compound; space group; case; measured; theory; remark; result
monoclinic HfSe2SnTe2; Pm; free-standing 2D crystal, 1 layer; -; rev-vdW-DF2; -; density of states within about 0.2 eV of the Fermi energy 0.209 states/eV per atom
mackinawite (FeS); P4/nmm; free-standing 2D crystal, 3 layers; -; DFT-LDA; doubtful; density of states within about 0.2 eV of the Fermi energy 0.548 states/eV per atom
tetragonal Pb4Pt; P4/nbm; (100)-oriented surface, 6.7 Å film; -; DFT (PBEsol); -; density of states within about 0.2 eV of the Fermi energy 0.351 states/eV per atom
AuInSn2; -; slab model of the (110) surface, about 7 Å thick (on the ordered crystal's own axes), with Pd for the outermost In; -; WC; doubtful; density of states within about 0.2 eV of the Fermi energy 0.515 states/eV per atom
tetragonal MoTa2W2; I4mm; (110)-oriented surface, 6.8 Å film; -; DFT (PBE); -; density of states within about 0.2 eV of the Fermi energy 1.052 states/eV per atom
B2 FeV; -; -; ordered moment 1.14 μB (CsCl type, ordered, for Fe, approximate, derived from sublattice moments of 80% ordered sample); r2SCAN+rVV10; doubtful; "density of states within about 0.2 eV of the Fermi energy 0.861 states/eV per atom; average Fermi velocity 3.770 10⁵ m/s; spin polarization around the Fermi energy 52.29 %; maximum atom-resolved spin moment 1.838 Bohr magnetons"
ScNi2Si2; I4/mmm; (100) surface, 3.8 Å film; -; DFT (PBE); -; density of states within about 0.2 eV of the Fermi energy 0.699 states/eV per atom
hexagonal C2WZr; P-6m2; -; -; DFT (PBEsol); -; "density of states within about 0.2 eV of the Fermi energy 0.643 states/eV per atom; average Fermi velocity 3.107 10⁵ m/s"
rhombohedral C2NbSi; R3m; (11-20)-oriented surface, 9.6 Å film; -; DFT (PBEsol); -; density of states within about 0.2 eV of the Fermi energy 0.326 states/eV per atom
tetragonal H4Li4Rh; I4/m; (001)-oriented surface, 6.1 Å film; -; PBE+rVV10L; -; density of states within about 0.2 eV of the Fermi energy 0.173 states/eV per atom
TiC; P63/mmc; (10-10) surface, 9.3 Å film; -; DFT (PBEsol); -; density of states within about 0.2 eV of the Fermi energy 0.151 states/eV per atom
orthorhombic CuPtSn2; Pnnm; (010)-oriented surface, 14.1 Å film; -; DFT (PBEsol); -; density of states within about 0.2 eV of the Fermi energy 0.505 states/eV per atom
fluorite-type CoSi2; Fm-3m; -; -; optB88-vdW; -; "density of states within about 0.2 eV of the Fermi energy 0.337 states/eV per atom; average Fermi velocity 7.638 10⁵ m/s"
Si6Ta2W; -; slab model of the (001) surface, about 13 Å thick ({0001} on the underlying hexagonal axes), with Nb for the outermost Ta; -; RPBE; -; density of states within about 0.2 eV of the Fermi energy 0.539 states/eV per atom
MoIrCuAl6; I4mm; (100) surface, 4.0 Å film; -; DFT-LDA; -; density of states within about 0.2 eV of the Fermi energy 0.601 states/eV per atom
trigonal As2Mn2Sr; P-3m1; (11-20)-oriented surface, 7.9 Å film; -; DFT (PBEsol); not the ground state; "density of states within about 0.2 eV of the Fermi energy 0.655 states/eV per atom; spin polarization around the Fermi energy -5.17 %; maximum atom-resolved spin moment 2.874 Bohr magnetons"